DFT results

PBEsol on HSE06 geometries gives Ca on Al's site next to Ga on Al's site in alpha-Al2O3 (R-3c) (charge 0, spin 1/2, about C1 symmetry, nucleus: O with 3 Al at 1.87 to 2.00 Å, with the most spin) an isotropic hyperfine parameter a for ¹⁷O of -30.7 MHz, an anisotropic ¹⁷O hyperfine coupling constant b (A∥ = a + 2b) of -68.3 MHz, a ¹⁷O C_Q of -6.34 MHz and a local spin population from Voronoi analysis of 0.427 electrons. PBEsol on HSE06 geometries gives a substitutional magnesium impurity at the hafnium site adjacent to a substitutional carbon impurity at the oxygen site in m-hafnium oxide (charge -1, spin 1/2, on the O site with 3 Hf at a mean 2.08 Å, about C1 symmetry, nucleus: O with 1 C at 1.39 Å, 1 Mg at 2.12 Å and 2 Hf at 2.22 to 2.72 Å, 1.39 Å from the atom with the most spin) (remark: this charge is never the stable one) an isotropic hyperfine parameter a for ¹⁷O of -6.89 MHz, an anisotropic ¹⁷O hyperfine coupling constant b (A∥ = a + 2b) of -18.9 MHz, a ¹⁷O C_Q of -7.67 MHz and a local spin population from Voronoi analysis of 0.120 electrons. HSE06 gives a substitutional tungsten impurity at the hafnium site adjacent to a substitutional magnesium impurity at the hafnium site in HZO (Pc, #7) (polar orthorhombic phase, Hf and Zr in alternate (001) planes, charge +1, spin 1/2, about C1 symmetry, nucleus: O with 2 Hf at 2.02 to 2.20 Å and 1 Zr at 2.16 Å, 2.64 Å from the atom with the most spin) an isotropic hyperfine parameter a for ¹⁷O of -10.2 MHz, an anisotropic ¹⁷O hyperfine coupling constant b (A∥ = a + 2b) of -9.55 MHz, a ¹⁷O C_Q of 1.79 MHz, an asymmetry parameter η of 0.66, a local spin population from Voronoi analysis of 0.053 electrons and a s-projected spin magnetization within the atom's PAW sphere of 0.002 electrons. DD-PBE0 on HSE06 geometries predicts that a substitutional cadmium impurity at the gallium site in β-gallium oxide (charge 0, spin 1/2, on the Ga site with 6 O at a mean 2.00 Å, about C1 symmetry, nucleus: O with 3 Ga at 1.85 to 2.05 Å and 1 Cd at 2.21 Å, 3.07 Å from the atom with the most spin) has an isotropic hyperfine parameter a for ¹⁷O of -5.29 MHz, an anisotropic ¹⁷O hyperfine coupling constant b (A∥ = a + 2b) of -8.06 MHz, a ¹⁷O C_Q of -2.74 MHz and a local spin population from Voronoi analysis of 0.045 electrons. HSE06 predicts that N on O's site next to Ta on Zr's site in monoclinic ZrO2 (P21/c) (charge +1, spin 1/2, on the O site with 3 Zr at a mean 2.09 Å, about C1 symmetry, nucleus: O with 1 Ta at 2.20 Å and 3 Zr at 2.20 to 2.30 Å, 2.84 Å from the atom with the most spin) (remark: this charge is never the stable one) has an isotropic hyperfine parameter a for ¹⁷O of -8.59 MHz, an anisotropic ¹⁷O hyperfine coupling constant b (A∥ = a + 2b) of -3.83 MHz, a ¹⁷O C_Q of -1.79 MHz, an asymmetry parameter η of 0.53, a local spin population from Voronoi analysis of 0.022 electrons and a s-projected spin magnetization within the atom's PAW sphere of 0.001 electrons.